DFT results

Co5RhO8 (space group R-3m) / r2SCAN+U / average partial charge on cobalt by Bader partitioning: 1.46 e / average partial charge on rhodium by Bader partitioning: 1.36 e / average partial charge on oxygen by Bader partitioning: -1.08 e
VNiRuRh (space group Pmmm) / DFT-r2SCAN / unscreened Drude plasma energy: 5.17 eV / lowest principal unscreened plasma frequency: 4.44 eV / lowest plasmon energy: 9.48 eV / −ε′/ε″ (633 nm): 0.31 / solar-weighted absorptance of an optically thick sample: 28 % / daylight transmission at 10 nm thickness: 8 %
orthorhombic ErPtGa (space group Pnma) / DFT-r2SCAN / Fermi-level density of states: 0.46 per eV per atom
Ca2SnSe4 (space group Pnma) / r2SCAN+rVV10 / electron effective mass along the b axis: 0.60 m_e / electron effective mass along the c axis: 0.99 m_e / electron effective mass along a: 3.9 m_e